Simulation summary

When CdSb$_{2}$SeSCl$_{2}$ (Cm) is calculated with PBEsol, the mean distance from the Cd site to its 12 nearest neighbours is 3.389 Å.
We ran PBEsol on intermetallic In$_{3}$CdBi (P2$_{1}$/m) and found that its mean distance from the Cd site to its 12 nearest neighbours is 3.256 Å.